1. Cs2Cu3Se4 (C2/m): r²SCAN net magnetic moment 0.0 μB/atom
2. cubic ZrMnZn4 (F-43m, #216): r²SCAN (remark: the magnetic order is undecided) largest atomic moment 3.40 μB, magnetisation 0.16 T, size of the spin polarisation at Fermi level 32 %, lead of parallel spins over the best other order 4 meV per magnetic atom
3. hexagonal Rb2Si4O9 (P63/m, #176): r²SCAN static dielectric constant 7
4. monoclinic PtAlGeIrTe2 (P21/c, #14): r2SCAN+D4 calculated least direct gap 0.97 eV
5. smithsonite (ZnCO3) (R-3c, #167): r²SCAN bulk modulus 136 GPa; vs experiment: bulk modulus 124 GPa
6. FeSiO3 (C2/c): r2SCAN+U density 3.93 g/cm³, energy above competing phases 3 meV/atom; vs experiment: FeSiO3 (ferrosilite, Pbca): density 3.998 g/cm³ (at STP)
7. TiMo2O7F2 (C2/c), (001) surface: HSE06, as a correction to r2SCAN+rVV10 (remark: from the mean of two faces 0.7 eV apart; the crystal distorts in a learned potential) ionisation energy by HSE06 9.86 eV, electron affinity by HSE06 at the most stable face 6.81 eV
8. Zr4Co7Cu (R-3m): r²SCAN net magnetic moment 0.6 μB/atom
9. orthorhombic Ti8N5 (Pmm2, #25), NM calculation: r²SCAN volume 12 Å³/atom
10. rhombohedral In7As5Te3 (R3m, #160): r2SCAN+rVV10 density 5.68 g/cm³, energy above competing phases 9 meV/atom, cohesive energy 3.13 eV/atom
11. cubic Ag2Ir2O7 (Fd-3m, #227): r²SCAN formation energy -0.6 eV/atom
12. bastnäsite La(CO3)F: r²SCAN volume 12 Å³/atom
13. monoclinic Ba2NdTaO6 (C2/m, #12): r²SCAN volume 16 Å³/atom
14. (10-14) alpha-Fe2O3 surface: r²SCAN surface energy 1.4 J/m2; vs experiment: Fe2O3 (haematite, R-3c): mean surface energy 1.357 J/m² (surface free energy in vacuo)
15. Hf3B2Te (P63/mmc): r²SCAN shear modulus 95 GPa, Young's modulus 233 GPa
16. monoclinic TiRu2Al5Si (C2, #5): r²SCAN formation energy -0.5 eV/atom
17. (10-11) hexagonal Mo2PtN surface (P63/mmc, #194): r²SCAN work function 4.6 eV
18. (21-31) rhombohedral Sc2WAl3 surface (R-3m, #166): r²SCAN surface energy 1.8 J/m2
19. VO2F·H2O (P1): r2SCAN+D4 volume 10 Å³/atom
20. triclinic Hf2ON2 (P1, #1): r²SCAN shear modulus 108 GPa, Young's modulus 280 GPa
21. (1 0 1) orthorhombic Pb2Ta2O7 surface (Ima2, #46): r2SCAN+rVV10 surface energy 1.1 J/m2
22. monoclinic AgCdBeAlS4 (Pc, #7): HSE06 calculated band gap 3.4 eV
23. tetragonal VGaAl2 (I4/mmm, #139): r2SCAN+rVV10 shear modulus 90 GPa, Young's modulus 220 GPa
24. rhombohedral LaYO3 (R-3, #148), site: La1: PBEsol, at the ground state's structure estimated depth of Ce³⁺'s 5d level below the conduction band 0.56 eV